## amorphous InGaZnO4 (cooled at 270 K/ps), Ga atom (with a share of the trapped electrons; neighbours O at 1.86, 1.86 and 1.88 Å; nearest metal Zn at 2.45 Å; 1.96 Å from the defect) at an O vacancy (charge 0; the missing O was bonded to 1 In, 1 Ga and 1 Zn; nearest metals Zn at 1.3 Å, Ga at 2.0 Å, In at 2.4 Å, Ga at 3.2 Å and Ga at 3.5 Å)
LAK on r2SCAN geometries results
remark: such values missed their lab check; a learned potential made the glass; the sign means little, as η is near 1
C_Q (e²qQ/h) of ⁷¹Ga: -8.7 MHz
quadrupolar asymmetry parameter ηQ: 0.84